Simulation summary

DFT-HSE06 gives a (10-1)-oriented surface of BaV3O8 (P21/m, no. 11) (top layer O, then V, O, 2 O and VO2, from the bulk band edges) a conduction band minimum below the vacuum level of 5.11 eV.
DFT-HSE06 gives a (110)-oriented surface of YAg3P2S8 (C2/c, no. 15) (top layer AgS, then Ag and S, from the bulk band edges) a conduction band minimum below the vacuum level of 2.82 eV.
DFT-HSE06 predicts that the (110) surface of CsGaTe2 (C2/c) (ending in GaTe2 over CsTe, from the bulk band edges) has a conduction band minimum below the vacuum level of 2.67 eV.
DFT-HSE06 predicts that a (10-10)-oriented surface of Ge3TeSe2 (P3m1, no. 156) (top layer half a layer of GeTe, then GeSe, from the bulk band edges) has a conduction band minimum below the vacuum level of 4.03 eV.
DFT-HSE06 predicts that a (010)-oriented surface of Ge4TeSe3 (Pmn21, no. 31) (top layer Ge, then GeTeSe, from the bulk band edges) has a conduction band minimum below the vacuum level of 3.67 eV.
r²SCAN+rVV10 predicts that the (20-1) surface of AgCuTiTe3 (C2/m) (ending in Te over Te and TiTe, from the bulk band edges) has a conduction band minimum below the vacuum level of 4.76 eV.
DFT-HSE06 predicts that a (111)-oriented surface of Na5VO5 (Pbcm, no. 57) (top layer half a layer of Na4O2, then 2 Na, from the bulk band edges) has a conduction band minimum below the vacuum level of 0.40 eV.
DFT-HSE06 predicts that a (110)-oriented surface of orthorhombic silicon disulfide (Ibam, no. 72) (top layer S, then S and 2 Si, from the bulk band edges) has a conduction band minimum below the vacuum level of 3.02 eV.
r²SCAN+rVV10 gives a (0001)-oriented surface of In2HfF6 (P-3m1, no. 164) (top layer In, then 3 F, from the bulk band edges) a conduction band minimum below the vacuum level of 3.18 eV.
r²SCAN+U predicts that a (01-1)-oriented surface of rhodonite (manganese metasilicate) (top layer half a layer of O, then Mn (out of MnO), O (out of MnO), half a layer of O and Si, from the bulk band edges) has a conduction band minimum below the vacuum level of 3.04 eV.
DFT-HSE06 predicts that a (110)-oriented surface of MgZn3Se4 (I-42m, no. 121) (top layer MgZnSe2, then Zn2Se2, from the bulk band edges) has a conduction band minimum below the vacuum level of 3.65 eV.
DFT-r2SCAN gives a (213)-oriented surface of BaCe2FeS5 (I4/mcm, no. 140) (top layer S, then BaFeS and CeS, from the bulk band edges) a conduction band minimum below the vacuum level of 3.63 eV.
DFT-HSE06 gives a (01-1)-oriented surface of α-terbium disilicate (top layer 3 O, then O, from the bulk band edges) (remark: 4f levels left out) a conduction band minimum below the vacuum level of 1.99 eV.
DFT-r2SCAN gives the (001) surface of CaZrSi2O7 (C2) (ending in half a plane of O over Si, from the bulk band edges) a conduction band minimum below the vacuum level of 5.06 eV.
DFT-HSE06 predicts that a (10-1)-oriented surface of bismuth selenite (Bi2(SeO3)3) (P21/c, no. 14) (top layer O, then O and 2 Se, from the bulk band edges) has a conduction band minimum below the vacuum level of 2.49 eV.
DFT-HSE06 gives a (010)-oriented surface of Zn2MnTa2O8 (C2/c, no. 15) (top layer 4 O, then 2 O, from the bulk band edges) a conduction band minimum below the vacuum level of 2.32 eV.
r²SCAN+U gives a (0001)-oriented surface of NiSnTeO6 (P-31c, no. 163) (top layer 3 O, then NiTe, from the bulk band edges) a conduction band minimum below the vacuum level of 7.89 eV.
DFT-HSE06 predicts that a (10-1)-oriented surface of CaPb2UO6 (P21/c, no. 14) (top layer O, then O, from the bulk band edges) has a conduction band minimum below the vacuum level of 2.88 eV.
r²SCAN+rVV10 gives a (101)-oriented surface of GaAlSb2 (I-42d, no. 122) (top layer half a layer of Sb, then Ga, Sb and Al, from the bulk band edges) a conduction band minimum below the vacuum level of 3.62 eV.
DFT-HSE06 predicts that a (111)-oriented surface of spinel ZnSc2O4 (top layer half a layer of Sc, then Zn, from the bulk band edges) has a conduction band minimum below the vacuum level of 0.24 eV.
DFT-HSE06 gives a (10-11)-oriented surface of La2FeAlO6 (R-3, no. 148) (top layer O, then half a layer of Al and LaO, from the bulk band edges) a conduction band minimum below the vacuum level of 3.31 eV.
r²SCAN+U gives a (111)-oriented surface of Mg3MnO2(BO3)2 (C2/m, no. 12) (top layer O, then half a layer of Mg2B2, O, O, O and MgMn, from the bulk band edges) a conduction band minimum below the vacuum level of 5.23 eV.
DFT-HSE06 gives the (11-1) surface of Be2Si2As3P (C2) (ending in BeSiAsP over BeAs, from the bulk band edges) a conduction band minimum below the vacuum level of 4.00 eV.
DFT-HSE06 gives the (010) surface of Ga4GeS7 (Pc) (ending in GaS over Ge, from the bulk band edges) a conduction band minimum below the vacuum level of 3.30 eV.
DFT-HSE06 predicts that a (311)-oriented surface of half-Heusler YAuSn (top layer half a layer of Au, then Y, from the bulk band edges) has a conduction band minimum below the vacuum level of 2.87 eV.
DFT-HSE06 predicts that a (010)-oriented surface of Al4SiO8 (C2/m, no. 12) (top layer Al4SiO8, then Al4SiO8, from the bulk band edges) has a conduction band minimum below the vacuum level of 0.83 eV.
DFT-r2SCAN gives a (01-12)-oriented surface of tribarium tungstate (Ba3WO6) (R-3, no. 148) (top layer Ba, then BaO2, from the bulk band edges) a conduction band minimum below the vacuum level of 0.55 eV.
r²SCAN+rVV10 predicts that a (110)-oriented surface of K2PdP2 (Cmcm, no. 63) (top layer K, then P, from the bulk band edges) has a conduction band minimum below the vacuum level of 0.73 eV.
DFT-HSE06 predicts that a (20-1)-oriented surface of Ba2Ag(PO4)2 (C2/m, no. 12) (top layer Ba, then O, from the bulk band edges) has a conduction band minimum below the vacuum level of 3.18 eV.
DFT-HSE06 predicts that a (110)-oriented surface of Bi2MnCrO6 (P1, no. 1) (top layer O, then O, O and 2 Bi, from the bulk band edges) has a conduction band minimum below the vacuum level of 3.11 eV.
DFT-HSE06 gives the (100) surface of CsB5O8 (P21/c) (ending in O over O and BO, from the bulk band edges) a conduction band minimum below the vacuum level of 1.21 eV.
DFT-HSE06 gives a (010)-oriented surface of SrAl2SiO3N2 (P212121, no. 19) (top layer N (out of AlN), then Al (out of AlN), Sr, O, AlON, SiO, SiO, AlON, O, Sr, AlN, AlN and Sr, from the bulk band edges) a conduction band minimum below the vacuum level of 1.12 eV.